Simulation summary

Compound & Space group & System & Method & Remark & Result \\
\hline
Sc4Mn2Fe2Si3Ge & Pm & superlattice with 4/4 periodicity & PBEsol+DMFT & - & maximum long-time d-shell magnetic moment in the paramagnetic phase 2.924 μ_B; highest instantaneous on-site magnetic moment of the d electrons 3.251 μ_B \\
VCrPt2 & P4/mmm & superlattice with 4/4 periodicity & PBEsol+DMFT & - & maximum long-time d-shell magnetic moment in the paramagnetic phase 2.063 μ_B; highest instantaneous on-site magnetic moment of the d electrons 2.834 μ_B \\
CdCoNiIn & F-43m & - & PBEsol+DMFT & not the ground state & maximum long-time d-shell magnetic moment in the paramagnetic phase 0.537 μ_B; highest instantaneous on-site magnetic moment of the d electrons 1.438 μ_B; quasiparticle mass enhancement factor m*/mb 1.855 \\
TaMo2 & Fd-3m & - & PBEsol+DMFT & - & maximum long-time d-shell magnetic moment in the paramagnetic phase 0.074 μ_B; highest instantaneous on-site magnetic moment of the d electrons 1.747 μ_B; quasiparticle mass enhancement factor m*/mb 1.066 \\
Pd2Te & P63/mmc & - & PBEsol+DMFT & - & maximum long-time d-shell magnetic moment in the paramagnetic phase 0.027 μ_B; highest instantaneous on-site magnetic moment of the d electrons 0.709 μ_B; quasiparticle mass enhancement factor m*/mb 1.042 \\
V2FeRu & P4/mmm & 1 + 1 superlattice & PBEsol+DMFT & - & maximum long-time d-shell magnetic moment in the paramagnetic phase 1.135 μ_B; highest instantaneous on-site magnetic moment of the d electrons 1.990 μ_B; quasiparticle mass enhancement factor m*/mb 2.083 \\
TiMnCo4Sn2 & P4/nmm & superlattice with 2/2 periodicity & PBEsol+DMFT & - & maximum long-time d-shell magnetic moment in the paramagnetic phase 3.552 μ_B; highest instantaneous on-site magnetic moment of the d electrons 3.703 μ_B \\
PtMn4 & I4/m & - & PBEsol+DMFT & not the ground state & maximum long-time d-shell magnetic moment in the paramagnetic phase 1.003 μ_B; highest instantaneous on-site magnetic moment of the d electrons 2.299 μ_B; quasiparticle mass enhancement factor m*/mb 2.218 \\
W2Co5Ir5 & Pmma & superlattice with 2/2 periodicity & PBEsol+DMFT & - & maximum long-time d-shell magnetic moment in the paramagnetic phase 0.403 μ_B; highest instantaneous on-site magnetic moment of the d electrons 1.521 μ_B; quasiparticle mass enhancement factor m*/mb 1.504 \\
D0a TiCu3 & - & - & PBEsol+DMFT & - & maximum long-time d-shell magnetic moment in the paramagnetic phase 0.227 μ_B; highest instantaneous on-site magnetic moment of the d electrons 1.688 μ_B; quasiparticle mass enhancement factor m*/mb 1.174 \\
NbB2 & R-3m & - & PBEsol+DMFT & - & maximum long-time d-shell magnetic moment in the paramagnetic phase 0.009 μ_B; highest instantaneous on-site magnetic moment of the d electrons 1.677 μ_B; quasiparticle mass enhancement factor m*/mb 1.063 \\
FeAuGa2 & Pmma & - & PBEsol+DMFT & - & maximum long-time d-shell magnetic moment in the paramagnetic phase 0.812 μ_B; highest instantaneous on-site magnetic moment of the d electrons 1.877 μ_B; quasiparticle mass enhancement factor m*/mb 1.939 \\
CV2 & P-3m1 & - & PBEsol+DMFT & - & maximum long-time d-shell magnetic moment in the paramagnetic phase 0.089 μ_B; highest instantaneous on-site magnetic moment of the d electrons 1.770 μ_B; quasiparticle mass enhancement factor m*/mb 1.205 \\
Rh2AlGa & R-3m & superlattice with 2/2 periodicity & PBEsol+DMFT & - & maximum long-time d-shell magnetic moment in the paramagnetic phase 0.057 μ_B; highest instantaneous on-site magnetic moment of the d electrons 1.156 μ_B; quasiparticle mass enhancement factor m*/mb 1.084 \\
CrFeCoRu & I-4m2 & superlattice with 1/1 periodicity & PBEsol+DMFT & - & maximum long-time d-shell magnetic moment in the paramagnetic phase 0.836 μ_B; highest instantaneous on-site magnetic moment of the d electrons 2.053 μ_B; quasiparticle mass enhancement factor m*/mb 1.712 \\
LaRuIrAsSi & P4mm & superlattice with 1/1 periodicity & PBEsol+DMFT & - & maximum long-time d-shell magnetic moment in the paramagnetic phase 0.041 μ_B; highest instantaneous on-site magnetic moment of the d electrons 1.444 μ_B; quasiparticle mass enhancement factor m*/mb 1.045 \\
TiVN2 & R-3m & 2 + 2 superlattice & PBEsol+DMFT & - & maximum long-time d-shell magnetic moment in the paramagnetic phase 0.708 μ_B; highest instantaneous on-site magnetic moment of the d electrons 1.913 μ_B; quasiparticle mass enhancement factor m*/mb 1.757 \\
Mn2CoIrPt4 & P4/mmm & 1 + 1 superlattice & PBEsol+DMFT & - & maximum long-time d-shell magnetic moment in the paramagnetic phase 3.607 μ_B; highest instantaneous on-site magnetic moment of the d electrons 3.773 μ_B \\
VSe2H & - & 2D form, bilayer, 180° twist, Se on top of Se & PBEsol+DMFT & - & maximum long-time d-shell magnetic moment in the paramagnetic phase 0.000 μ_B; highest instantaneous on-site magnetic moment of the d electrons 1.754 μ_B \\
VWO4 & Pmn21 & 2 + 2 superlattice & PBEsol+DMFT & - & maximum long-time d-shell magnetic moment in the paramagnetic phase 1.862 μ_B; highest instantaneous on-site magnetic moment of the d electrons 2.181 μ_B \\
La2VWN4 & Pmma & superlattice with 2/2 periodicity & PBEsol+DMFT & - & maximum long-time d-shell magnetic moment in the paramagnetic phase 0.316 μ_B; highest instantaneous on-site magnetic moment of the d electrons 1.723 μ_B; quasiparticle mass enhancement factor m*/mb 1.226 \\
dititanium carbide (Ti2C) & I41/amd & - & PBEsol+DMFT & - & maximum long-time d-shell magnetic moment in the paramagnetic phase 0.082 μ_B; highest instantaneous on-site magnetic moment of the d electrons 1.568 μ_B; quasiparticle mass enhancement factor m*/mb 1.186 \\
L12 Ni3Mn & - & - & PBEsol+DMFT & - & maximum long-time d-shell magnetic moment in the paramagnetic phase 3.341 μ_B; highest instantaneous on-site magnetic moment of the d electrons 3.543 μ_B \\
Au2MnRhS4 & P2 & superlattice with 1/1 periodicity & PBEsol+DMFT & - & maximum long-time d-shell magnetic moment in the paramagnetic phase 2.347 μ_B; highest instantaneous on-site magnetic moment of the d electrons 2.716 μ_B \\
NbSiC2 & Pmc21 & - & PBEsol+DMFT & - & maximum long-time d-shell magnetic moment in the paramagnetic phase 0.076 μ_B; highest instantaneous on-site magnetic moment of the d electrons 1.651 μ_B; quasiparticle mass enhancement factor m*/mb 1.071 \\
MoPt2Co & Cmcm & - & PBEsol+DMFT & - & maximum long-time d-shell magnetic moment in the paramagnetic phase 0.541 μ_B; highest instantaneous on-site magnetic moment of the d electrons 1.791 μ_B; quasiparticle mass enhancement factor m*/mb 1.469 \\
WPtPd & Imm2 & - & PBEsol+DMFT & - & maximum long-time d-shell magnetic moment in the paramagnetic phase 0.000 μ_B; highest instantaneous on-site magnetic moment of the d electrons 0.817 μ_B; quasiparticle mass enhancement factor m*/mb 1.010 \\
CoNiSn & Cmcm & - & PBEsol+DMFT & - & maximum long-time d-shell magnetic moment in the paramagnetic phase 0.613 μ_B; highest instantaneous on-site magnetic moment of the d electrons 1.502 μ_B; quasiparticle mass enhancement factor m*/mb 2.058 \\
Co2AgSn & P4/mmm & - & PBEsol+DMFT & - & maximum long-time d-shell magnetic moment in the paramagnetic phase 0.614 μ_B; highest instantaneous on-site magnetic moment of the d electrons 1.478 μ_B; quasiparticle mass enhancement factor m*/mb 2.145 \\
Cr2B3 & Cmcm & - & PBEsol+DMFT & - & maximum long-time d-shell magnetic moment in the paramagnetic phase 0.348 μ_B; highest instantaneous on-site magnetic moment of the d electrons 1.912 μ_B; quasiparticle mass enhancement factor m*/mb 1.313 \\
Nb2Mo5W5 & P2/m & superlattice with 1/1 periodicity & PBEsol+DMFT & - & maximum long-time d-shell magnetic moment in the paramagnetic phase 0.090 μ_B; highest instantaneous on-site magnetic moment of the d electrons 1.725 μ_B; quasiparticle mass enhancement factor m*/mb 1.056 \\
Hf2Fe7 & C2/m & - & PBEsol+DMFT & - & maximum long-time d-shell magnetic moment in the paramagnetic phase 1.280 μ_B; highest instantaneous on-site magnetic moment of the d electrons 2.142 μ_B; quasiparticle mass enhancement factor m*/mb 2.554 \\